First-principles data

Ca(PF6)2 (P-4m2) was studied in r²SCAN+rVV10 and r²SCAN, where its orientationally averaged clamped-ion permittivity equals 1.86.